{"compound": "cubic yttrium antimonide (100) grown on rhombohedral antimony(0001)", "method": "r²SCAN+rVV10", "ideal work of separation [J/m^2]": 0.492, "shortest interatomic distance across the interface [Å]": 3.23, "work function of YSb minus that of Sb [eV]": -0.211}
{"compound": "rhombohedral LaCuO₂(112̄0) grown on titanium dioxide (100) (P4₂/mnm)", "method": "r²SCAN+rVV10", "ideal work of separation [J/m^2]": 0.500, "shortest interatomic distance across the interface [Å]": 2.68, "interfacial dipole shift [eV]": -1.64}
{"compound": "hexagonal titanium(0001) grown on rhombohedral nickel chloride (0001)", "method": "r²SCAN+rVV10", "shortest interatomic distance across the interface [Å]": 2.53}
{"compound": "cubic gold(111) grown on rhombohedral CaSnF₆(011̄2)", "method": "r²SCAN+rVV10", "shortest interatomic distance across the interface [Å]": 2.67, "interfacial dipole shift [eV]": -0.324}
{"compound": "cubic gold(100) grown on indium monoselenide (0001) (P6̄m2)", "method": "r²SCAN+rVV10", "remark": "this method failed a lab check: work of separation", "ideal work of separation [J/m^2]": 0.586}
{"compound": "cubic sodium chloride (100) grown on tetragonal neodymium oxybromide (001)", "method": "r²SCAN+rVV10", "ideal work of separation [J/m^2]": 0.332, "shortest interatomic distance across the interface [Å]": 2.91, "interfacial dipole shift [eV]": -0.342}
{"compound": "Ni₂HfSi₂", "space_group": "I4/mmm, No. 139", "system": "partner: Cu(001)", "method": "a learned potential, on a structure that it relaxed and DFT didn't", "interfacial work of adhesion to (001)-oriented copper, with both relaxation and energies from an ML potential rather than DFT [J/m^2]": 3.41}
{"compound": "Al₂ZrSi", "space_group": "I4̄m2, No. 119", "method": "DFT-r2SCAN", "first-step mass gain due to Al uptake [%]": 15.6}
{"compound": "CrBe2", "space_group": "P63/mmc", "method": "DFT-PBEsol", "atomic volume [Å3/atom]": 8.7}
{"compound": "chalcopyrite BeGeN₂", "system": "partner: Ag(111)", "method": "r²SCAN+rVV10", "adhesion energy per unit area on Ag(111) calculated with r2SCAN+rVV10 [J/m^2]": 1.45, "adhesion-to-cohesion ratio for contact with silver (111) at the r²SCAN-rVV10 level": 0.62, "interface energy with Ag(111) (r2SCAN+rVV10) [J/m^2]": 2.29}
{"compound": "cubic HoRh(111) grown on cubic rubidium oxide (111)", "method": "r²SCAN+rVV10", "shortest interatomic distance across the interface [Å]": 2.21, "interfacial dipole shift [eV]": 3.16}
{"compound": "MgAl2Te4", "space_group": "Fd-3m", "method": "HSE06 with spin-orbit coupling where it matters, over all directions", "electron effective mass [mₑ]": 0.31}
{"compound": "BeTiN2", "space_group": "Pna21", "method": "r²SCAN+rVV10", "magnetic moment [Bohr magnetons per atom]": 0.00}
{"compound": "tetragonal calcium molybdate (001)/tetragonal CuBS₂(101) heterojunction", "method": "r²SCAN+rVV10 with HSE06 band edges", "valence band lineup (CaMoO₄ measured from CuBS₂) [eV]": -3.24, "conduction band lineup (CaMoO₄ measured from CuBS₂) [eV]": -1.15}
{"compound": "rhombohedral diyttrium carbide (0001) grown on hexagonal Ru₇B₃(0001)", "method": "r²SCAN+rVV10", "ideal work of separation [J/m^2]": 3.87, "shortest interatomic distance across the interface [Å]": 2.81, "work function of Y₂C minus that of Ru₇B₃ [eV]": -0.841}
{"compound": "alpha-aluminum oxide", "system": "partner: Ag(111)", "method": "DFT-r2SCAN", "work of adhesion Wad on Ag(111) (r2SCAN) [J/m^2]": 0.56}
{"compound": "two-layer Na₂Pt(OH)₆ slab", "method": "r²SCAN+rVV10", "remark": "this method failed a lab check: normal stiffness", "interlayer normal stiffness [GPa/nm]": 169}
{"compound": "cubic lithium sulfide (111) grown on cubic carbon(110)", "method": "r²SCAN+rVV10", "shortest interatomic distance across the interface [Å]": 2.30}
{"compound": "Ir₃ErB₂", "space_group": "P6/mmm, No. 191", "system": "(101̄1) surface plane", "method": "DFT-r2SCAN", "surface energy σ [J/m^2]": 2.02}
{"compound": "Os₃V₃TiC₂", "space_group": "P6₃mc, No. 186", "method": "DFT-r2SCAN", "atomic volume [Å3/atom]": 12.0}
{"compound": "cubic calcium fluoride (111)/monoclinic bismuth tetratitanate (201̄) heterojunction, coincidence cell 2", "method": "r²SCAN+rVV10 with HSE06 band edges", "valence band lineup (CaF₂ measured from Bi₂Ti₄O₁₁) [eV]": -3.13, "conduction band lineup (CaF₂ measured from Bi₂Ti₄O₁₁) [eV]": 2.81}
{"compound": "cubic tantalum(110) grown on cubic HoMg(110)", "method": "r²SCAN+rVV10", "ideal work of separation [J/m^2]": 3.09, "shortest interatomic distance across the interface [Å]": 3.00, "work function of Ta minus that of HoMg [eV]": 1.21}
{"compound": "junction between Ga₀.₅In₀.₅P and Al₀.₅In₀.₅P grown on GaAs(001)", "method": "HSE06+SOC", "conduction band lineup (Al0.5In0.5P measured from Ga0.5In0.5P) [eV]": -0.0130, "valence band lineup (Ga0.5In0.5P measured from Al0.5In0.5P) [eV]": 0.272, "theoretical band gap of Ga0.5In0.5P [eV]": 1.94, "theoretical band gap of Al0.5In0.5P [eV]": 2.20}
{"compound": "rhombohedral RbLaO₂(0001)/rhombohedral RbNdO₂(0001) heterojunction, coincidence cell 2", "method": "r²SCAN+rVV10 with HSE06 band edges", "remark": "4f levels left out", "valence band lineup (RbLaO₂ measured from RbNdO₂) [eV]": 0.165, "conduction band lineup (RbLaO₂ measured from RbNdO₂) [eV]": 0.122}
{"compound": "rhombohedral alumina(112̄3) grown on cubic boron nitride (100)", "method": "r²SCAN+rVV10", "ideal work of separation [J/m^2]": 3.17, "shortest interatomic distance across the interface [Å]": 1.46, "interfacial dipole shift [eV]": -1.95}
{"compound": "trigonal zirconium disulfide (0001)/cubic barium fluoride (111) heterojunction", "method": "r²SCAN+rVV10 with HSE06 band edges", "valence band lineup (ZrS₂ measured from BaF₂) [eV]": 2.19, "conduction band lineup (ZrS₂ measured from BaF₂) [eV]": -4.97}
{"compound": "MgRu on amorphous silica", "method": "DFT-r2SCAN", "remark": "a learned potential made the glass", "effective work function of the metal on the dielectric [eV]": 3.26, "work function of the metal surface exposed by separating the interface [eV]": 3.21, "unrelaxed Wad [J/m^2]": 1.31}
{"compound": "hexagonal PtSn(101̄0)/tetragonal AlInP₂(112) [zincblende (110)]", "method": "r²SCAN+rVV10 with HSE06 band edges", "remark": "this method failed a lab check: a barrier's change between two metals on one substrate", "electron Schottky barrier [eV]": 1.50, "hole Schottky barrier [eV]": 0.690}
{"compound": "junction between Al0.25In0.75As and In0.1875Al0.0625Ga0.75Sb grown on Al0.25In0.75As(110)", "method": "HSE06+SOC", "conduction band lineup (In0.1875Al0.0625Ga0.75Sb measured from Al0.25In0.75As) [eV]": 0.526, "valence band lineup (Al0.25In0.75As measured from In0.1875Al0.0625Ga0.75Sb) [eV]": -0.911, "theoretical band gap of Al0.25In0.75As [eV]": 0.848, "theoretical band gap of In₀.₁₈₇₅Al₀.₀₆₂₅Ga₀.₇₅Sb [eV]": 0.462}
{"compound": "junction between Al₀.₁₂₅Ga₀.₈₇₅As₀.₆₂₅Sb₀.₃₇₅ and Ga₀.₄₃₇₅In₀.₅₆₂₅As grown on InP(001)", "method": "HSE06+SOC", "conduction band lineup (Ga0.4375In0.5625As measured from Al0.125Ga0.875As0.625Sb0.375) [eV]": -0.490, "valence band lineup (Al0.125Ga0.875As0.625Sb0.375 measured from Ga0.4375In0.5625As) [eV]": 0.282, "theoretical band gap of Al₀.₁₂₅Ga₀.₈₇₅As₀.₆₂₅Sb₀.₃₇₅ [eV]": 0.809, "theoretical band gap of Ga0.4375In0.5625As [eV]": 0.601}
{"compound": "tungsten(110) (Im3̄m) grown on hexagonal SrPd₅(101̄0)", "method": "r²SCAN+rVV10", "ideal work of separation [J/m^2]": 4.56, "shortest interatomic distance across the interface [Å]": 2.53, "work function of W minus that of SrPd₅ [eV]": -0.347}
{"compound": "Fd-3m C(100) on Pna21 ZnSiN2(010)", "method": "r²SCAN+rVV10", "ideal work of separation [J/m^2]": 4.39, "shortest interatomic distance across the interface [Å]": 1.52, "interfacial dipole shift [eV]": 1.64}